DFT results

| compound | case | theory | remark | potential energy gained by the system at time 23.8 fs [eV] | potential energy gained by the system at time 28.3 fs [eV] | potential energy gained by the system at time 32.1 fs [eV] | potential energy gained by the system at time 35.7 fs [eV] | potential energy gained by the system at time 39.2 fs [eV] | potential energy gained by the system at time 42.7 fs [eV] |
|---|---|---|---|---|---|---|---|---|---|
| W(100) without adsorbates | one impact of a neutral 8 eV He atom, θ = 0° from the surface normal, impact parameters b_1 = 1.16 Å and b_2 = 1.63 Å (both top-layer W), T_slab = 0 K, depth = 0 at the topmost host atom, negative above | r2SCAN molecular dynamics | one trajectory, not a mean | 4.18 | 1.53 | 0.69 | 0.33 | 0.21 | 0.19 |